We ran r2SCAN on CdO (space group Fm-3m) and found that its formation enthalpy is -1.26 eV atom⁻¹. Experiment gives it a formation enthalpy of -258.4 kJ/mol, or -1.339 eV/atom (cubic, 298 K).
When CrB-type BMo is calculated with r2SCAN, the formation enthalpy is -0.51 eV atom⁻¹. In experiments on BMo (phase not stated), the formation enthalpy is -21 kcal/mol (298 K).